Calculated properties

amorphous InGaZnO4, In atom (bonded to 5 O; 2.87 Å from the defect) at an O vacancy (charge 0; the missing O was bonded to 1 In, 1 Ga and 1 Zn; nearest metals Zn at 1.7 Å, Ga at 1.7 Å, In at 2.5 Å, Ga at 2.6 Å and In at 2.9 Å) by LAK on r²SCAN geometries (remark: such values missed their lab check, which had only other elements; a learned potential made the glass; includes a lasting rearrangement of the glass) -> nuclear quadrupole interaction constant C_Q(¹¹⁵In) -238 MHz